First-principles data

| Compound | Symmetry | Theory | Mixing energy relative to In6PAs5 and In6PSb5 in the C222 structure [meV per atom] |
|---|---|---|---|
| In6PSb3As2 | C2, monoclinic | PBE0 | 9.189 |